Computed values

compound; symmetry; functional; result
Fe6NRh3; R-3m, #166; r²SCAN; "avg. Bader charge (Fe) 0.56 e; avg. Bader charge (Rh) -0.63 e; avg. Bader charge (N) -1.47 e"
Ga-1212 (Cu2GaO7PrSr2); -; r²SCAN+U; "avg. Bader charge (Sr) 1.61 e; avg. Bader charge (Pr) 2.20 e; avg. Bader charge (Cu) 1.10 e; avg. Bader charge (Ga) 1.85 e; avg. Bader charge (O) -1.35 e"